Calculated properties

Q: What does HSE06 give for KBiO2 (space group C2/c) (+2% biaxial strain in the (010) plane)?
A: The calculated energy band gap is 2.69 eV.

Task: estimate the TASK result for tetragonal indium gallium phosphide InGa2P3 (space group I-4m2) ((001) plane strained biaxially by -3%).
Answer: calculated smallest direct gap 2.468 eV